Computed values

[DFT-r2SCAN] Al4B6O15 in R3: orientationally averaged coefficient of linear thermal expansion αL at 300 K from fully quasiharmonic r²SCAN calculations = 4.1 ×10⁻⁶ K⁻¹, degree of cancellation of the positive thermal expansivity contribution by negative-γ phonon modes at T = 300 K (r2SCAN meta-GGA) = 4 %